1. Ba2Al3Ag (R-3m, No. 166): N12 formation enthalpy -0.19 eV atom⁻¹
2. Nd2AuZnSi2 (P-6m2, No. 187): r2SCAN meta-GGA D(E) averaged from about 0.2 eV below to about 0.2 eV above EF 1.598 states/eV per atom, spin polarization P close to the Fermi level 93.01 %, largest single-site spin moment (m_max) 3.114 μ_B